PBEsol gives B3P2Sb [Cmc21, #36] a formation energy from the elements of -0.1 eV/atom.

PET-OMAD-S (machine-learned potential) gives ordered Hf0.5Zr0.5 [P-3m1, #164] a V/N of 22 Å^3/atom.